* Al2SiS [I-42d]: PET-MAD-S 1.6 (machine-learned potential) bulk modulus B 71 GPa